First-principles data

A neutral C-on-Zn antisite in Nb4AuZnC2 (P-6m2) (32-atom cell) was studied in DFT (r2SCAN), where its N(E) within ~0.4 eV of EF equals 0.434 states/eV per atom. Within DFT (PBEsol), Se substituting for P in Ba2P (Cmce) (1 in 8) is found to have a lattice parameter a of 4.562 Å, a lattice constant b of 7.829 Å, a c-axis lattice parameter of 15.97 Å, a mean dopant–neighbour distance over the 6 closest atoms of 3.218 Å and a relative change in mean atomic volume of -0.788 %. Within HISS, a sheet of tungsten diselenide is found to have a VBM depth below vacuum of 5.69 eV. Within DFT (r2SCAN), the (110) face of VZr4CN4 (I4mm) (9.0-Å-thick slab) is found to have a surface energy σ of 1.48 J/m^2.